DFT results

Q: What does SCAN give for Ag2MgSiO4 (I-4) (at 8 GPa) (remark: doubtful)?
A: The orientationally averaged effective hole mass (harmonic average) is 2.413 m_0.

Q: What does r2SCAN give for C4H14I2CoN2O6 (P21/c) (remark: doubtful)?
A: The orientationally averaged effective hole mass (harmonic average) is 4.561 m_0.

Q: What does mBJ give for BaAg2SiO3Se (Cmm2)?
A: The orientationally averaged effective hole mass (harmonic average) is 1.488 m_0.

Q: What does vdW-DF-cx give for C2H12Ga2N2 (No. 14) (remark: doubtful)?
A: The orientationally averaged effective hole mass (harmonic average) is 2.417 m_0.

Q: What does PBEsol give for Be3Cd3SeTe5 (P3m1) (on the lattice of Be3Zn3SeTe5)?
A: The orientationally averaged effective hole mass (harmonic average) is 0.369 m_0.

Q: What does PBEsol give for zirconia (ZrO2) (No. 62) (remark: doubtful)?
A: The orientationally averaged effective hole mass (harmonic average) is 1.228 m_0.

Task: estimate the AM05 result for Li3AgAl4O8 (No. 166) (remark: doubtful).
Answer: orientationally averaged effective hole mass (harmonic average) 1.530 m_0

Task: estimate the r2SCAN result for Ga3Al2P4Sb (No. 44) (remark: doubtful).
Answer: orientationally averaged effective hole mass (harmonic average) 0.381 m_0